DFT results

Calculations on Co on Ga's site in β-Ga2O3 [C2/m] (octahedral Ga site, neutral, 1e20 defects/cm³, axes b < c < a) with HSE06 (partly with r²SCAN force constants) + T-matrix and Boltzmann transport (remark: the same calculation in r2SCAN missed its lab check) yield an a-axis phonon thermal conductivity at 300 K of 11.9 W m⁻¹ K⁻¹, a b-axis lattice thermal conductivity κ_lat at 300 K of 19.1 W m⁻¹ K⁻¹ and a κ_lat normal to the ab plane at 300 K of 16.0 W m⁻¹ K⁻¹.
Calculations on the Fe_{Si} defect in beta-Si3N4 [#176] (orientation-averaged, defect charge -1, spin moment 5 μB, concentration 1·10²⁰ cm⁻³, neglecting scattering by free electrons and holes) with PBEsol (partly with r²SCAN force constants) + T-matrix and Boltzmann transport (remark: the same calculation in r2SCAN missed its lab check on dopants that give free carriers; leaves out scattering by the defect's spin or reorientation; this method makes the pure crystal's conductivity far too high) yield a lattice thermal conductivity at 300 K with defect scattering from the mass difference only of 124 W m⁻¹ K⁻¹.